{"compound": "ErSF", "space_group": "P4/nmm", "system": "(100) surface, ErSF-terminated, with ErSF beneath, from the bulk band edges", "method": "HSE", "remark": "4f levels left out", "VBM depth below vacuum [eV]": 6.15}
{"compound": "TiNb₃O₆", "space_group": "R-3", "system": "(21-34) surface, terminated by TiO₂ (out of TiNb₃O₆), with NbO₂ (out of TiNb₃O₆), TiNb₂O₄ (out of TiNb₃O₆), Nb₃O₄ (out of TiNb₃O₆) and TiNb₃O₆ beneath, from the bulk band edges", "method": "HSE", "VBM depth below vacuum [eV]": 4.39}
{"compound": "Ca₂GeB₂O₇", "space_group": "P-42₁m", "system": "(201) surface, O-terminated, with O, O and B beneath, from the bulk band edges", "method": "r²SCAN", "VBM depth below vacuum [eV]": 6.79}
{"compound": "Sr₂Sn(OH)₈", "space_group": "P2₁/c", "system": "(010) surface, H-terminated, with O beneath, from the bulk band edges", "method": "HSE", "VBM depth below vacuum [eV]": 6.84}